Simulation summary

We ran LDA on substitutional copper on the tin site (site 1 of 2) in tetragonal cadmium tin telluride CdSn3Te4 in #123 (1 in every 12 substituted) (remark: doubtful: it includes the strain energy of another functional's geometry) and found that its substitution energy is 1.17 eV.

When substitutional nickel on the copper site (site 2 of 3) in monoclinic Y-Co-Cu compound Y6CoCu5 in #12 (1 in every 10 substituted) is calculated with r²SCAN+rVV10, the substitution energy is -0.16 eV.

We ran r2SCAN on substitutional lead on the bismuth site in tetragonal gold indium bismuth antimonide Au4InBiSb2 in #139 (1 in every 4 substituted) and found that its substitution energy is -0.19 eV.

We ran r2SCAN on a substitutional lithium impurity in rhombohedral Sb in #166 (1 in every 32 substituted) and found that its substitution energy is -0.15 eV.

When substitutional phosphorus on the palladium site in kotulskite (PdTe) (1 in every 16 substituted) is calculated with PBEsol, the substitution energy is 1.58 eV.

When substitutional cadmium on the scandium site in trigonal scandium carbide Sc2C in #164 (1 in every 18 substituted) is calculated with rev-vdW-DF2 (remark: doubtful: it includes the strain energy of another functional's geometry), the substitution energy is 1.38 eV.

When Sn substituting for As in Tl2BiAsTe4 in P2/m (1 in 4) is calculated with LDA (remark: doubtful: it includes the strain energy of another functional's geometry), the substitution energy is -0.59 eV.

When substitutional hafnium on the tantalum site (next to 7 Al, 5 Cu, 1 Ta and 3 W) in monoclinic Ta-W-Cu-Al compound Ta3WCu4Al4 in #8 (1 in every 9 substituted) is calculated with optPBE-vdW (remark: doubtful: it includes the strain energy of another functional's geometry), the substitution energy is -0.27 eV.

When substitutional silver on the magnesium site (next to 3 In, 3 Ir, 4 Mg and 1 Ni) in hexagonal Mg-Ir-Ni-In compound Mg4IrNiIn2 in #187 (1 in every 16 substituted) is calculated with r2SCAN, the substitution energy is 0.33 eV.

When Si substituting for Fe in bcc Fe in Im-3m (1 in 32) is calculated with r2SCAN, the substitution energy is -1.10 eV.

When substitutional titanium on the aluminum site in YAP (YAlO3) (1 in every 8 substituted) is calculated with PBEsol, the substitution energy is 1.07 eV.

We ran HSE06 on substitutional copper on the tantalum site in alpha-Ta2C (1 in every 18 substituted) and found that its substitution energy is 3.65 eV.

We ran r²SCAN+rVV10 on substitutional antimony on the mercury site (next to 1 Se and 3 Te) in trigonal Cd4Hg2Se3Te3 in #156 (1 in every 6 substituted) (remark: doubtful: it includes the strain energy of another functional's geometry) and found that its substitution energy is 1.75 eV.

We ran PET-OMat-S (machine-learned potential) on Zr substituting for Ti in Ti3Ni4 in R-3 (1 in 12) and found that its substitution energy is 0.03 eV.

When substitutional rhodium on the copper site in stannite Cu2ZnGeS4 (1 in every 8 substituted) is calculated with PBEsol (remark: doubtful), the substitution energy is 1.61 eV.

When substitutional antimony on the tellurium site (next to 4 Cd) in trigonal Mg3Cd3Se4Te2 in #156 (1 in every 8 substituted) is calculated with PBEsol, the substitution energy is 1.37 eV.